Compound	Space group	System	Functional	ΔEf [eV per atom]	expt.
Ca3Co2O6	R-3c	-	r2SCAN	-2.37	-
BaUO4	Pbcm	-	r2SCAN	-3.44	formation enthalpy = -1993.8 kJ/mol (298.15 K, solution calorimetry)
BaZn2O3	I4/mmm	-	r2SCAN+rVV10	-2.06	-
HfCo2Si2	I4/mmm	-	r2SCAN	-0.69	-
Nb2MoB2	P4/mbm	-	PBEsol	-0.71	-
NbTe2	P6_3/mmc	-	r2SCAN+D4	-0.55	-
FeAl5	I4/mcm	-	r2SCAN	-0.10	-
Ba4Te3	I-43d	-	r2SCAN	-1.71	-
Ba2InRuO6	P-3m1	-	r2SCAN	-2.19	-
ZnGaPS	Cc	spin polarisation off	r2SCAN+rVV10	-0.67	-
Y2Zr2N3	R-3m	-	r2SCAN	-1.66	-
Cu32Hg15SnO64	I-4	-	r2SCAN+U	-0.57	-
IrN2	P21/c	-	r2SCAN	0.31	-
spinel Sn3N4	Fd-3m	-	r2SCAN+rVV10	-0.02	-
Cu2ZnSiSe2S2	Pc	-	HSE06	-0.62	-
Ag3V4O12	P1	-	r2SCAN+U+rVV10	-1.75	-
K3InP2	Ibam	-	r2SCAN	-0.54	-
AlTeI	P2_1/c	-	r2SCAN+rVV10	-0.65	-
Fe5Ge	C2/m	-	r2SCAN	-0.07	-
TiNi15Si24	P3m1	-	r2SCAN	-0.34	-
Ba2Cu2HfS5	C2/m	-	HSE06	-1.62	-
ordered ZrSn0.25Si1.75	P-1	-	r2SCAN	-0.55	-
ScRhSi	Pnma	-	r2SCAN	-1.17	-
SrZrF6	Cmme	-	r2SCAN	-4.18	-
Pb2As2Te5	P-3m1	-	r2SCAN+rVV10	-0.17	-
La2RuN3	Immm	-	r2SCAN	-1.11	-
ordered Sr0.8Ca0.2O	I4/m	-	r2SCAN	-3.00	-
Y3C	C2/m	-	rev-vdW-DF2	-0.23	-
La3CoGe3	C2/m	-	PBEsol	-0.73	-
TbRhSn	P-62m	-	r2SCAN	-0.97	-
HfTaSi	I4/mmm	-	r2SCAN+rVV10	-0.71	-
ZnNi8Co3(PO4)8	P1	-	r2SCAN+U	-2.02	-